First-principles data

1. Li5CrF8 (space group No. 65): r2SCAN+U shifted to the HSE06 gap a-axis refractive index at 589 nm 1.43, refractive index for 589 nm light polarised parallel to the b-axis 1.43, refractive index at 589 nm for light polarized along c 1.45
2. cobalt arsenic sulfide (space group No. 29): r2SCAN shifted to the HSE06 gap a-axis refractive index at 589 nm 5.01, refractive index for 589 nm light polarised parallel to the b-axis 5.05, refractive index at 589 nm for light polarized along c 4.97
3. Rb2MoO3(SeO3) (space group Pnma): r2SCAN shifted to the HSE06 gap a-axis refractive index at 589 nm 1.89, refractive index for 589 nm light polarised parallel to the b-axis 1.93, refractive index at 589 nm for light polarized along c 1.87
4. Ba3YGa2O8 (space group No. 12): r2SCAN shifted to the HSE06 gap refractive index for 589 nm light polarised parallel to the b-axis 1.84, refractive index at 589 nm for light polarized along c 1.93, RI (589 nm, ⊥ bc plane) 2.14
5. PbFCl-type terbium oxychloride: r2SCAN shifted to the HSE06 gap real part of the refractive index at 589 nm with the electric field perpendicular to c 2.03, refractive index at 589 nm for light polarized along c 1.98
6. C4H7AgN2O3 (space group C2221): r2SCAN+rVV10 shifted to the HSE06 gap a-axis refractive index at 589 nm 1.73, refractive index for 589 nm light polarised parallel to the b-axis 1.77, refractive index at 589 nm for light polarized along c 1.75
7. K2Tb2US6 (space group No. 12): r2SCAN+rVV10 shifted to the HSE06 gap index of refraction at 589 nm for light polarized perpendicular to the ab-plane 2.01, a-axis refractive index at 589 nm 2.19, refractive index for 589 nm light polarised parallel to the b-axis 2.20
8. LaCeMo2O8 (space group No. 82): r2SCAN+U shifted to the HSE06 gap real part of the refractive index at 589 nm with the electric field perpendicular to c 2.29, refractive index at 589 nm for light polarized along c 2.33